{"formula": "Ta2NbC3(001) surface", "sg": "Immm", "case": "9.4 Å slab", "xc": "DFT (PBEsol)", "nearest-neighbor distance averaged over all atoms [Å]": 2.160, "film thickness t from the outermost nuclear positions [Å]": 7.900, "shortest interatomic distance [Å]": 2.084}
{"formula": "TaWS4", "sg": "Cm", "case": "sheet, 1 layer", "xc": "PBE+D3(BJ)", "nearest-neighbor distance averaged over all atoms [Å]": 2.427, "vertical distance between the top and bottom atoms [Å]": 3.150, "a-axis length [Å]": 3.243, "cell length b [Å]": 5.629}
{"formula": "Cu2Al3(0001) surface", "sg": "P-3m1", "case": "20.0 Å slab", "xc": "DFT (PBEsol)", "nearest-neighbor distance averaged over all atoms [Å]": 2.467, "film thickness t from the outermost nuclear positions [Å]": 18.53, "shortest interatomic distance [Å]": 2.421}
{"formula": "LaCo2Ge2(101) surface", "sg": "I4/mmm", "case": "11.4 Å slab", "xc": "DFT (PBE)", "nearest-neighbor distance averaged over all atoms [Å]": 2.428, "film thickness t from the outermost nuclear positions [Å]": 10.51}
{"formula": "rocksalt PbTe(110) surface", "case": "4.6 Å slab", "xc": "DFT (PBEsol)", "nearest-neighbor distance averaged over all atoms [Å]": 3.006, "film thickness t from the outermost nuclear positions [Å]": 2.382, "shortest interatomic distance [Å]": 3.006}
{"formula": "In(100) surface", "sg": "I4/mmm", "case": "15.4 Å slab", "xc": "r2SCAN meta-GGA", "nearest-neighbor distance averaged over all atoms [Å]": 3.228, "film thickness t from the outermost nuclear positions [Å]": 13.31, "shortest interatomic distance [Å]": 3.215}
{"formula": "TiTaRuCo(110) surface", "sg": "P4mm", "case": "4.3 Å slab", "xc": "DFT (PBEsol)", "nearest-neighbor distance averaged over all atoms [Å]": 2.435, "film thickness t from the outermost nuclear positions [Å]": 2.185, "shortest interatomic distance [Å]": 2.397}
{"formula": "AgAuSn(100) surface", "sg": "I4mm", "case": "9.2 Å slab", "xc": "DFT (PBEsol)", "nearest-neighbor distance averaged over all atoms [Å]": 2.802, "film thickness t from the outermost nuclear positions [Å]": 7.243, "shortest interatomic distance [Å]": 2.754}
{"formula": "Si4C", "sg": "R3m", "case": "(11-20) surface, 3.5 Å film", "xc": "r2SCAN meta-GGA", "nearest-neighbor distance averaged over all atoms [Å]": 2.019, "film thickness t from the outermost nuclear positions [Å]": 2.729, "shortest interatomic distance [Å]": 1.765}
{"formula": "ordered KSnAs0.5Sb0.5(11-20) surface", "sg": "P3m1", "case": "8.7 Å slab", "xc": "DFT (PBE)", "nearest-neighbor distance averaged over all atoms [Å]": 2.959, "film thickness t from the outermost nuclear positions [Å]": 8.050, "shortest interatomic distance [Å]": 2.667}
{"formula": "Ir4ZnAlB4(110) surface", "sg": "C2/m", "case": "5.7 Å slab", "xc": "DFT (PBEsol)", "nearest-neighbor distance averaged over all atoms [Å]": 2.135, "film thickness t from the outermost nuclear positions [Å]": 5.026, "shortest interatomic distance [Å]": 1.974}
{"formula": "2H-WS2", "sg": "P63/mmc", "case": "sheet, 1 layer", "xc": "rev-vdW-DF2", "nearest-neighbor distance averaged over all atoms [Å]": 2.415, "vertical distance between the top and bottom atoms [Å]": 3.154, "a-axis length [Å]": 3.168}
{"formula": "WMoSi4", "sg": "Cmmm", "case": "(010) surface, 7.9 Å film", "xc": "DFT (PBE)", "nearest-neighbor distance averaged over all atoms [Å]": 2.541, "film thickness t from the outermost nuclear positions [Å]": 6.346, "shortest interatomic distance [Å]": 2.524}
{"formula": "VTiCN", "sg": "R3m", "case": "(11-20) surface, 5.9 Å film", "xc": "DFT (PBEsol)", "nearest-neighbor distance averaged over all atoms [Å]": 1.954, "film thickness t from the outermost nuclear positions [Å]": 4.506, "shortest interatomic distance [Å]": 1.879}
{"formula": "ZrSiSe", "sg": "P4/nmm", "case": "(100) surface, 12.6 Å film", "xc": "DFT (PBEsol)", "nearest-neighbor distance averaged over all atoms [Å]": 2.643, "film thickness t from the outermost nuclear positions [Å]": 11.13, "shortest interatomic distance [Å]": 2.474}
{"formula": "Li2AuGa(110) surface", "sg": "F-43m", "case": "8.7 Å slab", "xc": "DFT (PBEsol)", "nearest-neighbor distance averaged over all atoms [Å]": 2.608, "film thickness t from the outermost nuclear positions [Å]": 6.881, "shortest interatomic distance [Å]": 2.556}